Calculated properties

Al7BN8 in Cm, monoclinic, Zn_i defect, chemically ordered alloy by r²SCAN (remark: the guest may have taken a host atom's site) -> minimum Zn–N interatomic distance in charge state +1 1.92 Å
YAl3N4 in Cm, monoclinic, Zn_i defect, chemically ordered alloy by r²SCAN (remark: this charge state isn't settled) -> minimum Zn–N interatomic distance in charge state +2 2.05 Å, minimum Zn–N interatomic distance in charge state +1 2.09 Å, minimum Zn–N interatomic distance in charge state 0 2.10 Å, minimum Zn–N interatomic distance in charge state -1 1.86 Å